Within r2SCAN+rVV10, an N atom (in C2H6N; bonded to 2 C, and to Hf of the surface) of the adsorbed product of the step Sn(NMe2)4 → Sn(NMe2)3* + NMe2* on bare monoclinic HfO2(-111) (coverage 0.76 per nm²) (remark: the product may have lower forms) is found to have a bond distance R(N–C) of 1.45 angstrom, a d(N–Hf_surf) of 2.08 angstrom and a height relative to the topmost heavy atom of the surface before adsorption of 1.3 angstrom.